r2SCAN+rVV10 run on bare W(110), reaction FC6H4NH2 → C6H5FN* + H* (by C-H scission), 1.13 nm² cell finished: Bader charge of the reacting W atom at the transition state = 0.33 e, Bader charge of the reacting C atom at the transition state = -0.46 e, Bader charge of the reacting H atom at the transition state = -0.13 e